Computed values

1. indium at the (10-12)[1-210] symmetric tilt grain boundary in hcp ruthenium, one segregated atom for every 0.69 nm² of boundary: DFT (r2SCAN) (remark: not checked against measurements) free-surface segregation energy, ΔE$_{seg}$^FS, relative to substitutional solute in bulk Ru, with the solute where cleavage leaves it (negative = segregation favored) -1.44 eV
2. CdTe (space group F-43m), I on Te's site at the coherent twin boundary on (111), a rotation twin, charge +1: PBEsol on r2SCAN geometries (remark: not checked against measurements) dopant segregation energy at the site closest to the fault plane, taken from the side of the polar fault with the lower dopant energy, negative values meaning segregation is favored -0.007 eV
3. OH-terminated m-ZrO$_2$(-111) (4.5 bridging OH nm⁻²), Cl atom (bonded to Zr of the surface) of reacted Cl2 (split into Cl (on Zr) and ClHO (with OH from the slab, on Zr)), surface coverage 0.75 nm⁻²: r2SCAN ΔSCF on r2SCAN+rVV10 geometries (remark: its lab check passed, but had no case like this; other products may be lower) chlorine 2p3/2 ionisation energy referred to the adsorbate-free surface's vacuum level after calibration against a single measured line 202.60 eV
4. PH$_3$(ads) on clean Rh(111), molecular adsorption, coverage 1.01 nm⁻²: vdW-DF2 (remark: at best metastable, as a reacted form is lower in r2SCAN+rVV10) d$_{min}$(P_ads-Rh_surf) 2.27 Å
5. dissociation of gaseous SiHFI⁺ into SiHF and I⁺: ωB97M-V//ωB97X-D3(BJ) (remark: not checked against measurements) E$_{diss}$ at 0 K 4.36 eV
6. SiCl$_4$/C54-TiSi$_2$(131) (Si/Ti-terminated, axis convention a < b < c): detailed balance with unit sticking on optB88-vdW//rev-vdW-DF2 (remark: the same calculation in rev-vdW-DF2 missed its lab check on binding energies) desorption rate constant at 200 °C, log10(k/s⁻¹) 6.9, desorption rate constant at 300 °C, log10(k/s⁻¹) 8.4, desorption rate constant at 400 °C, log10(k/s⁻¹) 9.4
7. one excess Sn atom in organosilicate low-k dielectric (SiCOH) with 1/4 of bridges as CH$_2$, net charge +1, Fermi energy at midgap, cell average over ground-state sites: DFT (r2SCAN) (remark: not checked against measurements; the glass is a bond-switching model) solution energy referenced to bulk Sn 2.65 eV, E$_{sol}$ vs. isolated Sn atom -0.48 eV
8. monoclinic hafnium oxide, v$_{O}$-Si$_{Hf}$, charge +1, spin 1/2, on the O site with 3 Hf at a mean 2.08 Å, about C1 symmetry, nucleus: Hf with 6 O at 2.02 to 2.29 Å, 3.8 Å from the atom with the most spin: hybrid DFT (HSE06) (remark: hardly checked against measurements for such a metal; this charge is never the stable one; the orbital term is left out, and may be large; the isotropic part lacks core polarization) isotropic hyperfine coupling constant of ¹⁷⁷Hf 238 MHz, axial part (A∥ − A$_{iso}$)/2 of the ¹⁷⁷Hf hyperfine tensor 10.8 MHz